Calculated properties

Formula; System; Method; Remark; Nuclear quadrupole coupling constant C_Q of ¹⁷O [MHz]; Electric field gradient asymmetry parameter
underdense amorphous InGaZnO4 of density 4.75 g/cm³; "O atom (bonded to 1 In, 1 Ga and 1 Zn; 3.74 Å from the defect) at interstitial H (charge +1; as a hydroxyl; nearest metals Ga at 2.4 Å, In at 2.7 Å, Zn at 2.9 Å, In at 2.9 Å and Zn at 3.2 Å)"; DFT-r2SCAN; "such values missed their lab check; a learned potential made the glass"; 5.13; 0.84